Task: estimate the HSEsol result for MgHg2Se3 (Imm2).
Answer: theoretical minimum direct energy gap 0.860 eV

Q: What does LDA give for Ti4NO (110) (#109) (slab thickness = 12.3 Å)?
A: The theoretical electronic band gap is 0.00 eV.

Task: estimate the r2SCAN+SOC result for Nb3Al2 (100) (#127) (slab thickness = 13.9 Å).
Answer: electron work function 4.20 eV

Q: What does r2SCAN+SOC give for the Ta_{Ti} defect in Ti2NbSn (#123) (1/16 substitution)?
A: The density of states N(E) averaged over approximately EF ± 0.4 eV is 0.786 states/eV per atom.

Task: estimate the r2SCAN+rVV10 result for the Sn_{Cu} defect in orthorhombic SrCuO2 (1/8 substitution).
Answer: density of states N(E) averaged over approximately EF ± 0.4 eV 0.231 states/eV per atom

Q: What does r2SCAN give for KInTe2 (100) (#140) (slab thickness = 12.8 Å)?
A: The electron affinity χ is 3.94 eV.

Q: What does MS-B86bl give for Zr5Pt (#65)?
A: The density of states N(E) averaged over approximately EF ± 0.4 eV is 1.105 states/eV per atom.

Q: What does PBEsol give for NbV4W5 (110) (#123) (slab thickness = 8.7 Å)?
A: The density of states N(E) averaged over approximately EF ± 0.2 eV is 0.880 states/eV per atom.